| compound | space group | case | functional | remark | result |
|---|---|---|---|---|---|
| LaBiRu₂O₆ | R3, rhombohedral | neutral missing Ru atom (site 2 of 2), supercell of 30 atoms | TM | doubtful: the average over energy may be far from the value at the Fermi level itself, and can even change the other way | density of states within about 0.4 eV of the Fermi level 0.713 states/eV per atom |
| MnFe₂Al₃ | - | (101)-oriented slab, film thickness ~8 Å, {310}-oriented with respect to the parent cubic axes, In in place of the outermost Al | AM05 | - | density of states within about 0.2 eV of the Fermi level 1.098 states/eV per atom; spin polarisation near the Fermi level -53.61 %; largest spin moment on one atom 2.742 μB |
| Na2TiO3 | - | (001) film, about 8 Å thick, with Ag for the outermost Na | MGGAC | - | ionization potential 6.37 eV |
| RbBeCl₃ | C2/m, monoclinic | neutral interstitial Cl, supercell size: 30 atoms, reference: pure elements | GGA-PBEsol | - | formation energy 1.16 eV |